Computed values

| crystal | case | method | remark | sole stable charge state within the ZnO band gap [e] |
|---|---|---|---|---|
| Si on Zn's site with added H near the interface of amorphous Al2O3 on ZnO(11-20) | ZnO side of interface 1, d = 2.4 Å | r²SCAN | one site in one model; shallow levels aren't counted | 3 |